*HCOOH → *HCOO + *H on C2H5*-precovered Ru(10-15), 5.9 C2H5* nm⁻², 1.35 nm² cell / RPBE//rev-vdW-DF2 (remark: the layer has a lower arrangement that the search missed; the layer rearranges into a higher form than its reference, and a lower one may exist; the search may have missed a lower arrangement of the layer) / TS energy shift, covered minus clean surface, gas-referenced 1.32 eV